Simulation summary

Within DFT (r2SCAN), a Zn atom (bonded to 4 O at 1.95 to 2.04 Å) in amorphous mixed oxide of indium, gallium and zinc in the atomic proportions 1:1:4 (quenched structure 5, no defects) (remark: such values missed their lab check; a learned potential made the glass; the sign means little, as η is near 1) is found to have a C_Q(⁶⁷Zn) of -17.8 MHz and a quadrupolar asymmetry parameter η_Q of 0.91.
Within ωB97X-D3(BJ), gaseous Zr(NMe2)3(O2CH)⁻ (doublet, anion of: tris(dimethylamido)(formato)zirconium) (remark: the ion is at best metastable) is found to have a Hirshfeld partial charge on zirconium of 0.54 e, a lowest net charge (Hirshfeld) on an individual dimethylamide ligand of -0.38 e, a max q_Hirshfeld(NMe2 ligand) of -0.36 e, a Hirshfeld fragment charge of the formate ligand of -0.42 e, a Hirshfeld N_α − N_β for the Zr atom of 0.77 and a Hirshfeld (stockholder) spin population of each dimethylamido moiety of 0.05.
CHCHCHCHCHCHO adsorbed on Rh(100) was studied in rev-vdW-DF2, where its net charge of the adsorbed species by Bader analysis equals -0.65 e, its work function change upon adsorption at one adsorbate per 1.16 nm² equals -0.62 eV and its highest harmonic vibrational frequency of the adsorbate equals 3057 1/cm.
Within harmonic transition-state theory on optB88-vdW//rev-vdW-DF2, the reaction CH3CCH2* → CH3CCH* + H* on Si/Ti-terminated Ti5Si3(0001) (remark: the same calculation in rev-vdW-DF2 missed its lab check on barriers; the program warned about an electronic state; no saddle, as the path falls straight to the products) is found to have a log₁₀(k_−1/s⁻¹), reverse step, per site with θ = 1 for each reacting adsorbate, T = 300 °C of -4.0.
An yttrium–hydrogen defect pair (Y_Al–Hᵢ) in sapphire (Al₂O₃) (net charge +1 e) was studied in DFT (r2SCAN), where its Bader partial charge q on one oxygen atom lying 2.7 Å from the defect center equals -1.66 e, its Bader partial charge q on one aluminum atom lying 2.7 Å from the defect center equals 2.51 e, its Bader partial charge q on one oxygen atom lying 2.8 Å from the defect center equals -1.60 e, its Bader partial charge q on one oxygen atom lying 2.9 Å from the defect center equals -1.67 e, its Bader charge of one O atom 3.4 Å from the defect center (lower value of the 2 types at that distance) equals -1.67 e and its O QTAIM charge (single atom, 3.4 Å from the defect centre, higher-valued of 2 site types there) equals -1.59 e.
a single Al adatom at an A step (with a square microfacet), with Ag in every second site of its edge, of Al(111) was studied in transition-state theory on r2SCAN+rVV10 (remark: this method missed its lab check on barriers; the adatom is metastable, as it's lower once it enters or rearranges the surface; the added element's arrangement is assumed), where its hop-over (roll-over) step-descent rate per path at 25 °C equals 4.1e+06 s⁻¹, its hop-over (roll-over) step-descent rate per path at 100 °C equals 5.9e+07 s⁻¹, its hop-over (roll-over) step-descent rate per path at 250 °C equals 1.2e+09 s⁻¹ and its hop-over (roll-over) step-descent rate per path at 400 °C equals 6.5e+09 s⁻¹.
Within LDA on r2SCAN+rVV10 geometries, a free-standing (100) film of 6 cation layers cut from antipolar orthorhombic (Pbca) ZrO2 (indexed on a 10.1 × 5.3 × 5.1 Å cell, with 2 HCl taken up on each face per 27 Å² cell) (remark: not checked against measurements; the bare film is only metastable) is found to have a total-energy change on adsorption per HCl added to the pristine slab (negative if stabilizing) of -2.086 eV.
A calcium–tungsten defect pair (Ca_Hf–W_Hf) in monoclinic HfO₂ (P2₁/c, No. 14) (charge 0, atom: O with 1 W at 1.83 Å, 1 Hf at 2.19 Å and 1 Ca at 2.42 Å, 1.8 Å from the defect) was studied in PBEsol ΔSCF on r2SCAN geometries (remark: such values missed their lab check), where its O 1s XPS chemical shift vs. the equivalent site in the defect-free crystal equals 0.62 eV and its O 1s XPS chemical shift vs. the mean of all oxygen sites in the defect-free crystal equals 0.38 eV.
Within r2SCAN on r2SCAN+rVV10 geometries, an O atom (bonded to C, and to Zn of the surface; accepting an H bond from O) of intact adsorbed HCOOH on ZnO(0001) (wurtzite, hydroxylated, 5.6 bridging OH/nm²) (adsorbate coverage of 0.92 per nm²) (remark: the slab has an unscreened polarization field; at best metastable, as a reacted form is lower; a bond of the surface opens) is found to have an initial-state Bader charge of O (no core hole) of -1.29 e, a net Bader charge of the core-ionized oxygen atom, core-hole charge included of -0.73 e and a Bader electrons gained by the adsorbate upon core-hole creation (overestimates the charge transfer) of 0.32.
Within DFT-PBEsol, perovskite BaTiO3 with 1 Mg for Ti and 1 O vacancy in 8 formula units (lowest arrangement found, stress-free, space group Cm, pseudocubic axes a ≤ b ≤ c, single domain at 0 K and fixed strain) (remark: the same calculation in r2SCAN+rVV10 missed its lab check; the cell is polar, so this may be a frozen ferroelectric's response) is found to have an avg. static dielectric constant κ of 77.8, a static dielectric constant along a of 98.2, a total (electronic + ionic) dielectric constant along b of 98.2 and a static dielectric constant along c of 37.0.
Within DFT-PBEsol, the band of the antisymmetric C-H stretch of CH2 bonded to two C (one mode per cell) at the reacting site before the step O-H* + O-Ru(EtCp)* → (O)2Ru* + EtCpH (earlier: Ru(EtCp)(dmpd) binds at O-H and loses dmpd as Hdmpd; dmpd = 2,4-dimethylpentadienyl) on amorphous SiO2 with 4.1 OH per nm² (1.5 nm² cell) (remark: one small patch, and a learned potential made the glass) is found to have a ⟨d⟩ of the stretching bonds of 1.106 angstrom.
An N atom (in H8NSi3; bonded to 3 Si) of reacted trisilylamine (split into ClH8NSi3 (with Cl from the slab, with no bond to the surface) and H (on Ge)) on Cl:Si₀.₅Ge₀.₅(100)-(2×1) with both atoms of every dimer singly Cl-terminated (adsorbate coverage of 0.82 per nm²) was studied in r2SCAN+rVV10 (remark: one random arrangement of the alloy; other products may be lower), where its length of the shortest nitrogen–silicon bond equals 1.71 angstrom, its longest N-Si bond distance equals 1.75 angstrom and its height along the surface normal, measured from the adsorbate-free slab's topmost heavy atom equals 3.2 angstrom.
Within HISS, Os on Ga's site in zinc-blende GaP (F-43m) (net spin 1 μB at charge 0 and 2 μB at charge -1) (remark: the spin is unsure; such values missed their lab check) is found to have a relaxation energy in charge state 0, from the equilibrium geometry of charge state -1 of 0.20 eV, a Huang–Rhys factor on the q = 0 potential energy surface, starting from the q = -1 structure of 10, an effective phonon energy at charge 0, 0/-1 configuration coordinate of 18 meV, a relaxation energy in charge state -1, from the equilibrium geometry of charge state 0 of 0.19 eV, a Huang–Rhys factor on the q = -1 potential energy surface, starting from the q = 0 structure of 9.9 and an effective phonon energy at charge -1, 0/-1 configuration coordinate of 18 meV.
Within HSE06 on r2SCAN geometries, an In atom (bonded to 6 O; 2.71 Å from the defect) at interstitial H (charge -1; as a hydroxyl; nearest metals Zn at 2.5 Å, In at 2.6 Å, In at 2.7 Å, In at 2.7 Å and In at 2.7 Å) in amorphous InGaZnO₄ cooled from the melt at 3 K/ps (remark: such values missed their lab check, which had only other elements; a learned potential made the glass; metals trap two of the electrons, and in HSE06 such forms are almost never as stable as charge +1; includes a lasting rearrangement of the glass) is found to have a ¹¹⁵In quadrupolar coupling constant C_Q of -247 MHz.
Within hybrid DFT (HSE06), a calcium–calcium defect pair (Ca_Al–Ca_Al) in w-AlN (charge -1, spin 1/2, about Cs symmetry, nucleus: Al with 4 N at 1.84 to 1.89 Å, 1.84 Å from the atom with the most spin, mean of 2 alike) is found to have an aluminum-27 nuclear quadrupole coupling eQV_zz/h of 4.35 MHz, an electric field gradient asymmetry parameter of 0.57, a Voronoi atomic spin population ρ of -0.002 electrons, a s-orbital spin population in the atom's PAW sphere of -0.003 electrons, a spin-up minus spin-down p occupation in the atom's PAW sphere of -0.007 electrons and a d-orbital spin population in the atom's PAW sphere of 0.004 electrons.
H₂O₂ on H-terminated Si(110), all top-layer Si dangling bonds capped by H (adsorbed as the whole molecule, 0.80 per square nanometre) was studied in r2SCAN+rVV10 (remark: at best metastable, as a reacted form is lower in r2SCAN+rVV10), where its smallest interatomic distance between non-bonded adsorbate H and surface H atoms equals 1.96 angstrom, its maximum change in O–H bond length upon adsorption equals 0.004 angstrom and its largest Δr(O–O) upon adsorption equals -0.002 angstrom.
Within r2SCAN on HSE06 geometries, a hydrogen–hydrogen defect pair (Hᵢ–Hᵢ) in α-quartz GeO₂ (charge +1, spin 1/2, about C1 symmetry, nucleus: Ge with 4 O at 1.74 to 2.19 Å, with the most spin) (remark: this charge is never the stable one) is found to have a nuclear quadrupole coupling constant C_Q of ⁷³Ge of -60.1 MHz and a Voronoi atomic spin population ρ of 0.455 electrons.
a near-interface O vacancy with 2 N substituted for 2 O beside it, for amorphous La₂O₃ on amorphous SiO₂ (0.5 Å into the a-La₂O₃ from interface 1) was studied in HISS (remark: one site in one model; not checked against measurements), where its defect passivation energy versus isolated N₂ and O₂ molecules, negative if exothermic, E_F at mid-gap of amorphous La₂O₃ equals 6.49 eV.
Within RPBE//rev-vdW-DF2, the SiH₄ adsorbate on the Mo(110) slab with a pre-existing adlayer of 2.3 Cp rings/nm² (periodic surface cell of 1.75 square nanometres) (remark: the same calculation in rev-vdW-DF2 missed its lab check on clean surfaces; an adsorbed state may be short-lived; it may split as it lands) is found to have a ΔE_ads (negative for stable adsorption) of -1.52 eV.
A Zn atom (bonded to 4 O; 3.10 Å from the defect) at an O vacancy holding one H (charge -1; as H on metal; the missing O was bonded to 1 In and 2 Zn; nearest metals Zn at 1.9 Å, Zn at 2.0 Å, In at 2.4 Å, In at 2.7 Å and Zn at 2.8 Å) in amorphous mixed oxide of indium, gallium and zinc in the atomic proportions 5:1:6 was studied in HSE06 on r2SCAN geometries (remark: such values missed their lab check; a learned potential made the glass; metals trap two of the electrons, and in HSE06 such forms are almost never as stable as charge +1), where its C_Q(⁶⁷Zn) equals 32.0 MHz.
Within optB88-vdW on rev-vdW-DF2 geometries, an ordered monolayer of the amine C10H6F17N (R-NH2 → RNH2*, R = 1H,1H,2H,2H-perfluorodecyl) on clean Ni(111) (2.4 molecules/nm², 1 per cell) (remark: not checked against measurements; noisy by about 0.05 eV) is found to have a bare-substrate work function of 5.39 eV.
An O atom (bonded to 1 In and 2 Ga at 1.90 to 2.07 Å) in amorphous mixed oxide of indium, gallium and zinc in the atomic proportions 3:2:1 (quenched structure 3, no defects) was studied in HSE06 on r2SCAN geometries (remark: such values missed their lab check; a learned potential made the glass), where its ¹⁷O QCC (C_Q) equals 4.39 MHz.
Within PBEsol ΔSCF on r2SCAN+rVV10 geometries, a C atom (in C5HF6O2; bonded to 3 F and C; one of 2 alike) of reacted hexafluoroacetylacetone (enol) (split into C5HF6O2 (on Ta) and H (on Ta)) on bare θ-TaN(0001), ending in Ta (adsorbate coverage of 1.12 per nm²) (remark: its lab check passed, but had no case like this; the surface is metastable, as it has a lower form; other products may be lower) is found to have a BE(C 1s) relative to the Fermi edge with single-line experimental calibration of 291.29 eV.
substitutional Cu–V_Ni pair diffusion along the Σ3 (112)[11̄0] symmetric tilt grain boundary in CsCl-type NiAl was studied in DFT-PBEsol (remark: not checked against measurements; may depend on the cell's width), where its defect formation energy at the boundary minus that of the same defect in bulk NiAl equals -0.16 eV.
Within DFT-PBEsol, MgO in the rock-salt structure with Cd occupying 2 of the 16 Mg sites in the cell (one quasi-random cell, stress-free, space group Fmmm, pseudocubic axes a ≤ b ≤ c) (remark: the same calculation in PBEsol on the r2SCAN+rVV10 structure missed its lab check) is found to have an aa component of the electronic dielectric tensor of 3.51, an ε^∞_bb of 3.51 and an ε^∞_cc of 3.51.
Within B3LYP-D4/C-PCM with 12 explicit outer waters, the neutral complex [CeF₃(H₂O)₄] in water (pentagonal bipyramidal, doublet) is found to have a mean bond length ⟨Ce–F⟩ of 2.307 angstrom, a mean cerium–oxygen distance for inner-sphere water ligands of 2.654 angstrom, a number of H-bonds donated to outer-shell waters of 7 and a number of hydrogen bonds accepted from outer-sphere water molecules of 9.
An O atom (bonded to 3 In and 1 Ga; 3.44 Å from the defect) at interstitial H (charge -1; as H on metal; nearest metals Ga at 1.7 Å, In at 2.0 Å, Ga at 2.6 Å, In at 3.6 Å and Ga at 3.7 Å) in amorphous ternary oxide containing indium and gallium in a mole ratio of 3 to 1 was studied in HSE06 on r2SCAN geometries (remark: such values missed their lab check; a learned potential made the glass; usually not the lowest form at this charge), where its ¹⁷O QCC (C_Q) equals 2.75 MHz.
Within harmonic transition-state theory on r2SCAN+rVV10//rev-vdW-DF2, the WSi₂(112) surface reaction CH₃C(CH₃)CH₃* → CH₃C(CH₂)CH₃* + H* (tetragonal structure, Si-terminated slab, 14.5 at./nm² of preadsorbed Si) (periodic surface cell of 1.24 square nanometres) (remark: the same calculation in rev-vdW-DF2 missed its lab check on clean surfaces' barriers; the surface itself rearranges; the layer rearranges into a lower form than its reference; an adsorbed state may be short-lived; the search may have missed a lower arrangement of the layer) is found to have a 200 °C forward rate constant, log10(k/s⁻¹) of -6.0, a 300 °C forward rate constant, log10(k/s⁻¹) of -2.6 and a 400 °C forward rate constant, log10(k/s⁻¹) of -0.2.
Within DFT (r2SCAN), an In atom (neighbours O at 2.10, 2.10, 2.12 and 2.13 Å; nearest metal Zn at 2.77 Å; 2.32 Å from the defect) with the most spin in its sphere at an O vacancy holding one H (charge 0; as H on metal; the missing O was bonded to 2 In and 1 Zn; nearest metals Zn at 1.8 Å, In at 2.2 Å, In at 2.3 Å, Zn at 2.9 Å and Ga at 3.5 Å) in amorphous In-Ga-Zn oxide (In:Ga:Zn = 2:1:2) (remark: not checked against measurements; a learned potential made the glass; it may ionize in a larger cell; this method's Ga and In couplings were 30 to 70% too small in two measured radicals; the isotropic part lacks core polarization; this form is never the stable one in HSE06) is found to have a ¹¹⁵In hyperfine tensor average (A_xx + A_yy + A_zz)/3 of 2280 MHz, a principal hyperfine parameter A_ii of ¹¹⁵In (smallest in magnitude) of 2210 MHz, a ¹¹⁵In hyperfine coupling tensor principal component (intermediate in magnitude) of 2220 MHz and a principal hyperfine parameter A_ii of ¹¹⁵In (largest in magnitude) of 2409 MHz.
The H-N interstitial pair in Ir (Fm3̄m, No. 225) (supercell with 108 lattice sites) was studied in RPBE on rescaled r2SCAN geometries (remark: not checked against measurements), where its binding energy E_b in the most energetically favorable arrangement identified (positive values indicate attraction) equals 0.067 eV.
W substituting for Co at the coincidence interface of Si-terminated CoSi₂(111) with N-terminated WC-type TaN(0001) (areal solute density 1/0.86 nm⁻², commensurate 7:12 surface cells, θ = 10.9°, ε(TaN) = -2.2%, -2.2%) was studied in DFT-PBEsol (remark: the same calculation in r2SCAN missed its lab check; an idealized interface, with no sites tried inside the TaN; a lower structure may exist; the clean interface may be only metastable; the conductor would break within itself first; the fracture surfaces are metastable), where its Rice-Wang strengthening energy per solute atom (positive = strengthening, negative = embrittling), solute remaining on the CoSi₂ surface equals 1.82 eV.
Within r2SCAN+rVV10, the reaction N-H* + Ta(NtBu)(NMe2)3 → N-Ta(NtBu)(NMe2)2* + HNMe2 (first ligand exchange) on β-phase Si₃N₄(0001) at coverages of 6.0 NH₂ nm⁻² and 6.0 NH nm⁻² (computational cell spanning 1.50 nm^2) is found to have a TS bond length of the new H-N bond of 1.32 angstrom, a TS bond length of the new Ta-N bond of 2.30 angstrom, a TS bond length of the scissile N-H bond of 1.30 angstrom, a TS bond length of the scissile Ta-N bond of 2.22 angstrom and a lower limit of the transition-state imaginary vibrational frequency of 1213 1/cm.